DFT results

InMg2SnSr (I4mm), (100) slab, 11.7 Å thin film / AM05 / DOS within ~0.2 eV of EF 0.317 states/eV per atom
FeNi2Rh (I4/mmm) / PBEsol / polycrystalline longitudinal elastic wave velocity vl 6.069 km s⁻¹ / transverse sound velocity vt of the polycrystalline aggregate 3.221 km s⁻¹ / θD from elastic constants 473.7 K
O6V2Zn (Amm2), (110) slab, 7.4 Å thin film / vdW-DF-cx / electron affinity (EA) 5.70 eV
LaYBi2 (R-3m), (11-20) surface, 4.5 Å film / HSE06 / ionization potential 4.30 eV
Ge2Si13As (P1), close pair / vdW-DF2 / calculated E_LUMO − E_HOMO 0.066 eV
CsVS2 (C2/c), (100) surface, 10.2 Å film / PBEsol / DOS within ~0.2 eV of EF 0.495 states/eV per atom / maximum local spin moment 0.578 μ_B
AlClO (Pca21), two-dimensional crystal, 1 layer thick / HSE06+D3 / calculated band gap 5.90 eV
orthorhombic Al6Mn, Si_Al (site 2 of 3), with 8.33% silicon / HSE06 / DOS within ~0.4 eV of EF 0.255 states/eV per atom
HfS6Ti2 (C2/m) / rev-vdW-DF2 / V/N 19.9 Å3/atom
CdMgO4Zn2 (R3m), Bi_Cd, substitution level 1/4 / vdW-DF-C09 (remark: doubtful) / total spin moment per cell 0.139 μ_B / maximum local spin moment 0.015 μ_B
Al3Pt2 (P-3m1), Sc_Al (6-fold site), substitution level 1/18 / HSE06 / DOS within ~0.4 eV of EF 0.180 states/eV per atom
AuPd2 (C2/c), (001) slab, 6.9 Å thin film / r²SCAN / DOS within ~0.2 eV of EF 1.672 states/eV per atom